Q: What does HSE06 give for Pb4MgTe2SSe2 [I4mm]?
A: The mixing energy relative to Pb₄MgS₃Se₂ and Pb₄MgTe₃Se₂ in the I4mm structure is 33.25 meV per atom.

Q: What does WC give for orthorhombic Mg₂Pb₈Te₅SSe₄ [Amm2] (remark: doubtful: it includes the strain energy of another functional's geometry)?
A: The mixing energy relative to Pb₄MgS₃Se₂ and Pb₄MgTe₃Se₂ in the I4mm structure is 19.50 meV per atom.